formula; symmetry; system; method; result
In₄P₂AsSb; P3m1; -; M06-2X; calculated bandgap energy 2.25 eV
SnZnSe2; P63mc; -; optB88-vdW; hole conductivity effective mass (directional harmonic mean) 0.618 m₀
Cd₄MgZnSe₅Te; Cm; -3% (001) biaxial strain; HSE06 hybrid DFT; V/N 27.8 A^3/atom
GaSbAs₂; R3̄m; -; r2SCAN meta-GGA; V/N 21.6 A^3/atom